First-principles data

We ran B2GP-PLYP-D3(BJ)//ωB97X-D3(BJ) on the gas-phase dissociative ionization e⁻ + GaMe2(hfac) → GaMe2⁺ + hfac + 2 e⁻ (hfac: hexafluoroacetylacetonato) (remark: not checked against measurements) and found that its 0 K thermochemical limit for the reaction is 11.02 eV. When tetragonal (P42/nmc) HfO2 with Yb on 12.5% of the cation sites and compensating vacancies on 3.12% of the O sites (stress-free, one quasi-random Hf28Yb4O62 cell) is calculated with r2SCAN+rVV10 (remark: the tetragonal cell is distorted, and is tetragonal only on average; the cell is held, and may deform if free; the atoms moved further after the cell was relaxed, which leaves some stress; nearer to cubic than to tetragonal), the average Born effective charge of Yb is 3.94 e, the average Born effective charge of Hf is 5.17 e and the average Born effective charge of O is -2.59 e. We ran ωB97M-V//r2SCAN+rVV10 on the reaction Si-H* + MoO2Cl2 → Si-(MoO2Cl2·H)* on 4H-SiC(0001) slab with every top-layer silicon atom terminated by one hydrogen atom (0.98 nm² periodic slab model) (remark: not checked against measurements; on the hexagonally stacked one of this polytype's two terraces) and found that its reaction energy to the adsorbed products, relative to the separated reactants is -0.90 eV. When the reaction CF3C(O)CC(CF3)O* → CF2C(O)CC(CF3)O* + F* on Cu(111) is calculated with rev-vdW-DF2, the TS C···F distance (bond cleavage) is 1.98 Å, the imaginary frequency of the transition state (magnitude, rigid slab) is 297 cm⁻¹, the transition-state net Bader charge of the adsorbate is -1.45 e and the ZPE correction to the forward barrier is -0.07 eV.